First-principles data

- Li4ScOsO6 (C2): r2SCAN Os quadrupolar coupling constant CQ (absolute value) 36.6 MHz, maximum osmium nuclear quadrupole resonance (NQR) frequency 18.9 MHz